Calculated properties

With rVV10, we obtain for a 2D form of triclinic ZrS2Br2 (P-1) (thickness of 2 layers) a m_h* (harmonic average over directions) of 2.728 m_e. With TM, we obtain for an aluminum dopant on a germanium site (Al_{Ge}) (site 1 of 5) in trigonal Sn5Ge5Si2 (P3m1) (1 in every 15 substituted) a calculated energy of the lowest unoccupied state relative to the highest occupied state of 0.000 eV. With r2SCAN, we obtain for a neutral missing strontium atom (v_{Sr}) (site 1 of 2) in trigonal Sr3ZrFe2O9 (P-3m1) (periodic cell with 45 atoms) (remark: doubtful) a spin polarisation near the Fermi level of 53.13 %. Calculations on the (110) surface plane of tetragonal TaMo (P4mm) (4.5 Å thick) with HSE06 yield a calculated energy gap of 0.0 eV.